At the DFT (r2SCAN) level, ScMo$_2$O$_6$ (P4$_2$/mnm) shows a heat of formation of -2.55 eV/atom. At the r2SCAN+U level, YbCrO3 (Pnma) shows a heat of formation of -3.00 eV/atom. At the HSEsol level, MgTe$_2$O$_5$ (Pbcn) shows a heat of formation of -1.54 eV/atom. At the r2SCAN+U level, PbO (P4/nmm) shows a heat of formation of -1.32 eV/atom. When it is measured, the formation enthalpy is -219 kJ/mol, or -1.135 eV/atom (litharge (red), 298.15 K).